Simulation summary

- single Au adatom at a close-packed step of Nb(110): transition-state theory on RPBE with PBEsol's prefactor (remark: the same calculation in r2SCAN+rVV10 missed its lab check on barriers; the slab's magnetism may be an artefact; the prefactor is assumed, and may be tenfold off) Γ_ex per path for step descent at 25 °C 0.00036 s⁻¹, Γ_ex per path for step descent at 100 °C 0.44 s⁻¹, Γ_ex per path for step descent at 250 °C 1500 s⁻¹, Γ_ex per path for step descent at 400 °C 130000 s⁻¹